DFT results

(Mg, W):ZrO2, antipolar orthorhombic Pbca, Mg/(all cations) = 3.12%, W/(all cations) = 3.12%, stress-free, Zr30MgWO64 SQS supercell, one configuration by r2SCAN+rVV10 (remark: not checked against measurements) => energy relative to the polar orthorhombic Pca2_1 phase -13.5 meV per formula unit
Gd-doped tetragonal (P42/nmc) Hf0.25Zr0.75O2 with Gd on 6.25% of cation sites and compensating vacancies on 1.56% of O sites, stress-free, Zr23Hf7Gd2O63 SQS supercell, one configuration by DFT-LDA (remark: the same calculation in r2SCAN+rVV10 missed its lab check) => energy relative to the polar orthorhombic Pca2_1 phase -10.3 meV per formula unit
ZrO2 (tetragonal, P42/nmc) with 6.25% of the anions replaced by Se, no applied stress or strain, modeled with a Zr32O60Se4 cell by r2SCAN meta-GGA (remark: the same calculation in r2SCAN+rVV10 missed its lab check; the tetragonal cell is distorted, and is tetragonal only on average) => energy relative to the polar orthorhombic Pca2_1 phase 43.1 meV per formula unit
magnesium- and tungsten-codoped HfO2, space group Pbcn (No. 60), cation-site fractions 6.25% Mg and 6.25% W, stress-free, Hf28Mg2W2O64 SQS supercell, one configuration by HSE06 on r2SCAN+rVV10 geometries (remark: not checked against measurements) => energy relative to the polar orthorhombic Pca2_1 phase -29.3 meV per formula unit